Computed values

- AuSrSi₃ [No. 107]: r2SCAN meta-GGA spectral bandwidth of optical hyperbolicity 0.07 eV, chroma C* 2, L* 78, a* (redness/greenness) -2, b* 0.00, minimum plasma energy over polarizations 2.56 eV
- TlRh₂Sc [No. 225]: r2SCAN meta-GGA calculated energy gap 0.00 eV
- Ga₇Nb₂C [No. 166]: r2SCAN meta-GGA mass per unit volume 6.94 g cm⁻³, energy relative to the most stable decomposition products 132 meV/atom, cohesion energy 4.18 eV/atom, DOS at EF 0.33 per eV per atom
- Co₃PrO₆ [No. 8]: r2SCAN meta-GGA (remark: 4f levels left out) calculated minimum direct band gap 1.91 eV
- InGeSe [No. 166]: G0W0@r²SCAN (with r²SCAN's spin-orbit coupling added) calculated lowest direct G₀W₀ quasiparticle gap including SOC 0.96 eV, calculated energy of the minimum direct gap above Eg in G₀W₀ with SO coupling 0.00 eV
- InY₃Br₃ [No. 221]: r2SCAN meta-GGA line resistivity at 8 nm linewidth and 300 K (square cross-section, r2SCAN) 92.8 μΩ-cm
- Li₃H₂ [No. 166]: r2SCAN meta-GGA minimum plasma energy over polarizations 2.26 eV, solar absorptivity of a planar surface 52 %, ωp,mid/ωp,max (principal values) 1
- Pd₅K₂Se₆ [No. 166]: r2SCAN meta-GGA mass per unit volume 6.03 g cm⁻³, cohesion energy 3.51 eV/atom, DOS at EF 0.195 per eV per atom
- Li₂SnO₃ (lithium metastannate) [No. 12]: r2SCAN meta-GGA E_form -2.06 eV/atom
- LiCl₃ [No. 62]: r2SCAN meta-GGA E_form -1.02 eV/atom
- Rh₂AgNaO₄ [No. 10], temperature: 300: Boltzmann equation in PET-MAD (on a structure that the potential relaxed and DFT didn't) MLIP-BTE ⟨κ_lat⟩ at 300 K 7.50 W m-1 K-1, largest principal value of the lattice thermal conductivity tensor at 300 K (machine learning interatomic potential, phonon BTE) 11.00 W m-1 K-1, MLIP-BTE phonon thermal conductivity at 300 K, minimised over all directions 2.20 W m-1 K-1, max/min LTC anisotropy at 300 K (MLIP-BTE) 5.04, direction-averaged LTC in the isotopically pure limit at 300 K (MLP-based phonon BTE) 7.50 W m-1 K-1, average phonon linewidth as a percentage of frequency at 300 K from a BTE calculation with a machine learning potential (MLP) 1.8 %
- tetragonal tin monophosphide: r2SCAN meta-GGA E_form -0.01 eV/atom
- CuZnGeSi2As5 [P1]: a calculation of effective masses (r²SCAN on HSE06's structure, without spin-orbit coupling) electron DOS mass 0.49 m_e, m*e along the heaviest axis 1.15 m_e, energy separation to the next conduction band at the CBM 1.25 eV, hole density-of-states effective mass 0.45 m_e, highest hole effective mass in any crystal direction 1.82 m_e, energy separation between the highest and second-highest valence bands at the VBM k-point 0.20 eV
- PtTc₂ [No. 166]: linear response in PBEsol λep 0.37
- SbS2 [C2/m]: r²SCAN+rVV10 net magnetization 0.00 Bohr magnetons per atom
- Ti₂CdMgO₆ [No. 146]: HSE06 hybrid DFT average volume per atom 10.9 Å^3/atom